DFT results

vdW-DF3-opt1 predicts that Li substituting for Ag in ScPd2Ag (P4/mmm) (1 in 8) has a DOS within ~0.4 eV of EF of 0.492 states/eV per atom.
DFT-PBEsol predicts that Ag substituting for Ni (site 1 of 2) in T′-La-438 (1 out of 6) (remark: doubtful: two programs disagree under PBEsol) has a DOS within ~0.4 eV of EF of 0.328 states/eV per atom, an electron spin polarization in an energy window around EF of -1.46 % and a net spin magnetization integrated over the cell of 0.319 μB.
SOGGA gives VIr3 (Pm-3m) a DOS within ~0.4 eV of EF of 0.640 states/eV per atom.
DFT-PBEsol gives In substituting for Ta in CuAl2-type Ta2Ni (1 out of 16) a DOS within ~0.4 eV of EF of 0.891 states/eV per atom.
DFT (r2SCAN) gives Ge substituting for Si (next to 3 Fe and 6 Ti) in hexagonal TiFeSi (P-62m, hexagonal) (1 out of 9) (remark: doubtful: the average over energy may be far from the value at the Fermi level itself, and can even change the other way) a DOS within ~0.4 eV of EF of 0.597 states/eV per atom and an electron spin polarization in an energy window around EF of 13.83 %.
mTASK predicts that trigonal Hf4SSe5Te2 (P3m1, trigonal) has a DOS within ~0.4 eV of EF of 0.094 states/eV per atom.
r²SCAN+D3(BJ)-ATM predicts that tetragonal Hf2GaBi3 (P-4m2, tetragonal) has a DOS within ~0.4 eV of EF of 0.402 states/eV per atom.
DFT (LDA) gives Pt substituting for Pd in PdCu3N (Pm-3m) (1 in 8) a DOS within ~0.4 eV of EF of 0.144 states/eV per atom.
vdW-DF2 gives Zr6RuBi2 (P31m) a DOS within ~0.4 eV of EF of 0.959 states/eV per atom.
DFT-PBEsol predicts that tetragonal Mg5Pd4In4 (I4/m, tetragonal) has a DOS within ~0.4 eV of EF of 0.300 states/eV per atom.
DFT (r2SCAN) predicts that ScIn2Hf4N7 (C2/m) has a DOS within ~0.4 eV of EF of 0.160 states/eV per atom.
MS-PBEl gives orthorhombic Sc2Zn3In3 (Pmmm, orthorhombic) a DOS within ~0.4 eV of EF of 0.451 states/eV per atom.
DFT-PBEsol predicts that 1T-VS2 (P-3m1) has a DOS within ~0.4 eV of EF of 0.613 states/eV per atom, an electron spin polarization in an energy window around EF of 12.02 % and a maximum atom-resolved spin moment of 0.716 μB.
hybrid DFT (HSE06) predicts that rhombohedral TaNb3W3Mo (R3m, rhombohedral) has a DOS within ~0.4 eV of EF of 0.647 states/eV per atom.
HSEsol gives cubic ordered Ba0.75Sr0.25Au (Im-3m, cubic) a DOS within ~0.4 eV of EF of 0.664 states/eV per atom.
BLYP predicts that Sb substituting for Ge (site 6 of 8) in monoclinic SnGe2 (Cm, monoclinic) (1 out of 24) has a DOS within ~0.4 eV of EF of 0.194 states/eV per atom.